crystal; system; method; remark; result
clean InAs(111)B-(2×2) surface; reaction HCl(g) → Cl* + H* (dissociative adsorption) at two atoms of one trimer (bare As and bare As), 1.92 nm² cell; HSE06-D3(BJ)//r2SCAN+rVV10; not checked against measurements; "E_ads before reaction (negative = bound) -0.36 eV; reaction energy relative to the separated reactants 0.94 eV; reaction energy ΔE, separated reactants → product, at the most favorable site found 0.96 eV"
non-passivated (11-20) surface of 4H-SiC; "O atom (in C5H7O2; bonded to C, and to Si of the surface; one of 2 alike) of reacted acetylacetone (enol) (split into C5H7O2 (on C and Si) and H (on C)), coverage 0.93 per nm²"; PBEsol ΔSCF on r2SCAN+rVV10 geometries; other products may be lower; O 1s binding energy (referenced to the vacuum level of the adsorbate-free surface, calibrated to one measured line) 536.88 eV